Simulation summary

1. cubic Cu in Fm-3m, in shear on (111) along [11-2], other stresses relaxed: DFT-PBEsol shear force per unit deformed area at 1.4% shear strain 0.52 GPa, shear force per unit deformed area at 3.5% shear strain 1.19 GPa, shear force per unit deformed area at 7% shear strain 1.98 GPa, shear force per unit deformed area at 10.5% shear strain 2.41 GPa, shear force per unit deformed area at 12.2% shear strain 2.48 GPa, shear force per unit deformed area at 14% shear strain 2.49 GPa
2. cubic Au in Fm-3m, in shear on (111) along [11-2], other stresses relaxed: DFT (r2SCAN) (remark: so low a stress is rough, and there may be a later peak) shear force per unit deformed area at 17.5% shear strain 0.36 GPa
3. cubic InP in F-43m, in shear on (111) along [-1-12], other stresses relaxed: DFT (r2SCAN) shear force per unit deformed area at 1.4% shear strain 0.39 GPa, shear force per unit deformed area at 3.5% shear strain 0.99 GPa, shear force per unit deformed area at 7% shear strain 2.08 GPa, shear force per unit deformed area at 10.5% shear strain 3.24 GPa, shear force per unit deformed area at 14% shear strain 4.45 GPa, shear force per unit deformed area at 17.5% shear strain 5.67 GPa
4. C in Fd-3m, in shear on (001) along [100], other stresses relaxed: RPBE shear force per unit deformed area at 21% shear strain 99.6 GPa, shear force per unit deformed area at 24.5% shear strain 110.3 GPa, shear force per unit deformed area at 28% shear strain 118.2 GPa
5. hexagonal ZrB2 in P6/mmm, AlB2-type structure, in shear on (0001) along [1-100], other stresses relaxed: RPBE shear force per unit deformed area at 21% shear strain 37.2 GPa
6. cubic Ta in Im-3m, in shear on (110) along [001], other stresses relaxed: RPBE shear force per unit deformed area at 1.4% shear strain 1.00 GPa, shear force per unit deformed area at 3.5% shear strain 2.50 GPa, shear force per unit deformed area at 7% shear strain 4.60 GPa, shear force per unit deformed area at 10.5% shear strain 6.08 GPa, shear force per unit deformed area at 14% shear strain 8.02 GPa
7. AlN in P63mc, ordered substitutional alloy with Y occupying 1/8 of the Al sites, wurtzite structure, neutral Al7YN8 cell of symmetry P3m1, in shear on (10-10) along [-12-10], other stresses relaxed: DFT-PBEsol shear force per unit deformed area at 21% shear strain 11.1 GPa, shear force per unit deformed area at 24.5% shear strain 11.5 GPa, shear force per unit deformed area at 26.2% shear strain 11.4 GPa, shear force per unit deformed area at 28% shear strain 10.8 GPa
8. rhombohedral LiNbO3 in R3c, LiNbO3-type structure, in shear on (0001) along [1-100], other stresses relaxed: DFT (r2SCAN) shear force per unit deformed area at 1.4% shear strain 0.83 GPa, shear force per unit deformed area at 3.5% shear strain 2.03 GPa, shear force per unit deformed area at 7% shear strain 3.96 GPa, shear force per unit deformed area at 10.5% shear strain 5.49 GPa, shear force per unit deformed area at 12.2% shear strain 5.95 GPa, shear force per unit deformed area at 14% shear strain 6.28 GPa
9. Si in Fd-3m, ordered alloy with Ge on 1 of 8 Si sites, neutral Si7Ge cell of symmetry P-43m, in shear on (111) along [11-2], other stresses relaxed: DFT (r2SCAN) shear force per unit deformed area at 1.4% shear strain 0.82 GPa, shear force per unit deformed area at 3.5% shear strain 1.97 GPa, shear force per unit deformed area at 7% shear strain 3.75 GPa, shear force per unit deformed area at 10.5% shear strain 5.25 GPa, shear force per unit deformed area at 14% shear strain 6.43 GPa, shear force per unit deformed area at 17.5% shear strain 7.31 GPa
10. cubic Mo in Im-3m, under a constant hydrostatic pressure of 8 GPa, in shear on (112) along [-1-11], other stresses relaxed, stress and strain counted from the hydrostatic state: RPBE shear force per unit deformed area at 19.2% shear strain 15.9 GPa, shear force per unit deformed area at 21% shear strain 15.3 GPa
11. cubic Pt in Fm-3m, in shear on (001) along [110], other stresses relaxed: RPBE (remark: sensitive to the electronic smearing; past the first instability in r2SCAN) shear force per unit deformed area at 7% shear strain 3.10 GPa, shear force per unit deformed area at 10.5% shear strain 3.86 GPa, shear force per unit deformed area at 12.2% shear strain 4.10 GPa, shear force per unit deformed area at 14% shear strain 4.25 GPa, shear force per unit deformed area at 15.4% shear strain 4.28 GPa, shear force per unit deformed area at 17.5% shear strain 4.19 GPa
12. cubic GaAs in F-43m, under a constant hydrostatic pressure of 4 GPa, in shear on (111) along [11-2], other stresses relaxed, stress and strain counted from the hydrostatic state: DFT-PBEsol shear force per unit deformed area at 21% shear strain 4.51 GPa, shear force per unit deformed area at 24.5% shear strain 4.57 GPa, shear force per unit deformed area at 28% shear strain 4.54 GPa, shear force per unit deformed area at 31.5% shear strain 4.36 GPa